{"formula": "barium silver bismuth selenide BaAgBiSe₃", "sg": "P2₁/m", "xc": "HSE06 + spin-orbit coupling", "intrinsic thermopower at 600 K [μV/K]": -544, "intrinsic thermopower at 900 K [μV/K]": -388}
{"formula": "scandium indium selenide ScInSe₂", "sg": "R3m", "xc": "r2SCAN + spin-orbit coupling", "remark": "The undoped crystal's own electrons and holes change the coefficient by 10 μV/K or more up to 10¹⁹ per cm³ at 300 K, up to 10¹⁹ at 600 K and up to 10²⁰ at 900 K, and the second set's often at heavier doping and lower temperature too. Those values, of which some even have their sign reversed, hang on the gap, and on giving electrons and holes the same relaxation time. r2SCAN usually makes a gap too narrow. HSE06 gives these bands a gap of 0.36 eV", "intrinsic thermopower at room temperature [μV/K]": -7, "intrinsic thermopower at 600 K [μV/K]": -9, "intrinsic thermopower at 900 K [μV/K]": 1}